First-principles data

Calculations on ordered In₀.₇₅Ga₀.₂₅N (Pm, No. 6) with DFT-PBE yield a distance from nitrogen to the closest atom in its first coordination shell of 1.972 angstrom and a longest N–neighbour distance in the first coordination sphere of 2.227 angstrom. Calculations on In₂NSb (Cm, No. 8) with DFT-PBEsol yield a distance from nitrogen to the closest atom in its first coordination shell of 2.150 angstrom and a longest N–neighbour distance in the first coordination sphere of 2.265 angstrom. With DFT-r2SCAN, we obtain for HfTi₅C₃N₃ (Cm, No. 8) a distance from nitrogen to the closest atom in its first coordination shell of 2.112 angstrom and a longest N–neighbour distance in the first coordination sphere of 2.231 angstrom. Calculations on In2Ga3Al3N8 (Pm) with DFT-PBEsol yield a distance from nitrogen to the closest atom in its first coordination shell of 1.867 angstrom and a longest N–neighbour distance in the first coordination sphere of 2.179 angstrom. With DFT-PBEsol, we obtain for Sc₅InN₆ (P2/m, No. 10) a distance from nitrogen to the closest atom in its first coordination shell of 2.191 angstrom and a longest N–neighbour distance in the first coordination sphere of 2.320 angstrom. Calculations on YSc4GaN6 (Cm) with DFT-r2SCAN yield a distance from nitrogen to the closest atom in its first coordination shell of 2.146 angstrom and a longest N–neighbour distance in the first coordination sphere of 2.574 angstrom. Calculations on Ta₂NbPN₂ (Pm, No. 6) with DFT-r2SCAN yield a distance from nitrogen to the closest atom in its first coordination shell of 2.039 angstrom and a longest N–neighbour distance in the first coordination sphere of 2.220 angstrom. Calculations on ZnGeN₂ (R3m, No. 160) (-1% uniaxial strain along [0001]) with DFT-PBEsol (remark: doubtful) yield a distance from nitrogen to the closest atom in its first coordination shell of 1.777 angstrom. Calculations on Sc₅AlN₆ (C2/m, No. 12) with DFT-PBE yield a distance from nitrogen to the closest atom in its first coordination shell of 2.168 angstrom and a longest N–neighbour distance in the first coordination sphere of 2.317 angstrom. Calculations on TiNbMo₂N₄ (Cm, No. 8) with DFT-PBEsol yield a distance from nitrogen to the closest atom in its first coordination shell of 1.998 angstrom and a longest N–neighbour distance in the first coordination sphere of 2.285 angstrom. With DFT-r2SCAN, we obtain for YSc4InN6 (Cm) a distance from nitrogen to the closest atom in its first coordination shell of 2.208 angstrom and a longest N–neighbour distance in the first coordination sphere of 2.413 angstrom. Calculations on GeSiN₂O (Cm, No. 8) with DFT-PBE yield a distance from nitrogen to the closest atom in its first coordination shell of 1.749 angstrom and a longest N–neighbour distance in the first coordination sphere of 1.861 angstrom.